Calculations on the (110) surface of HfSnO4 in No. 109 (film thickness 9.7 Å) with GGA-PBE yield an E_vac − E_CBM of 5.52 eV.
Calculations on LaSi2TaO8 in No. 119 with MACE-MPA-0+D3(BJ) (machine-learned potential) yield an incompressibility of 190 GPa.